Computed values

reaction Ni(tmeda)Cl<sub>2</sub>* + AlH<sub>2</sub>* → Ni(tmeda)Cl* + AlH<sub>2</sub>Cl* on Al-terminated NiAl(100), tmeda: tetramethylethylenediamine; harmonic transition-state theory on r2SCAN+rVV10//rev-vdW-DF2 (remark: the same calculation in rev-vdW-DF2 missed its lab check on barriers; the barrier may be too low, as DFT didn't follow the whole path; the barrier may be far too high, as the path may not begin at the reactant's lowest pose); log10 of the forward rate constant in s⁻¹ (200 °C, per site at unit coverages) 3.4; log10 of the forward rate constant in s⁻¹ (300 °C, per site at unit coverages) 5.2; log10 of the forward rate constant in s⁻¹ (400 °C, per site at unit coverages) 6.5; log10 of the backward rate constant in s⁻¹ (300 °C, per site at unit coverages) 4.4
hexagonal gallium nitride, Mn<sub>Ga</sub>-Cd<sub>Ga</sub> pair, charge -1, spin 2, about Cs symmetry, nucleus: Ga with 4 N at 1.94 to 1.95 Å, 3.2 Å from the atom with the most spin, mean of 2 alike; HSE (remark: the isotropic part lacks core polarization); principal ⁶⁹Ga hyperfine value (smallest in size) 11.9 MHz; principal ⁶⁹Ga hyperfine value (middle in size) 12.7 MHz; principal ⁶⁹Ga hyperfine value (largest in size) 14.8 MHz
amorphous In-Ga-Zn-O (In:Ga:Zn = 3:2:1), Zn atom (bonded to 4 O; to 5 O without the defect; 3.69 Å from the defect) at an O vacancy (charge 0; the missing O was bonded to 1 In, 2 Ga and 1 Zn; nearest metals In at 1.6 Å, Ga at 1.6 Å, Ga at 2.7 Å, Zn at 3.1 Å and Ga at 3.2 Å); HSE06 on r2SCAN geometries (remark: such values missed their lab check; a learned potential made the glass; the structure isn't a minimum in HSE06); quadrupole coupling C_Q of ⁶⁷Zn 23.6 MHz
gas-phase dissociation CoCp(C2Me2) → CoCp + MeC≡CMe, C2Me2: 2-butyne; ωB97M-V//ωB97X-D3(BJ) (remark: not checked against measurements; a ground state's spin is unsure); bond dissociation energy at 0 K 1.90 eV